DFT results

When Cd2SeS2I2 (space group Amm2) is calculated with HSE06 hybrid DFT, the volume is 37.2 Å³/atom. We ran r²SCAN+rVV10 on orthorhombic BiTlKrO2 (space group Cmcm, No. 63) and found that its volume is 26.9 Å³/atom.